formula; space group; functional; m*_DOS (electrons) [m₀]; CB effective density of states at 300 K [cm^-3]; energy of the next same-spin conduction band above the lowest conduction band [eV]; ΔE from CBM to opposite-spin CBM [eV]; effective mass of a hole (m*h) [m₀]; valence-band density-of-states effective mass [m₀]
monoclinic K2InNpBr8; P2/m; r²SCAN+rVV10; 0.62; 1.2e+19; 0.75; 0.11; 27; 8.9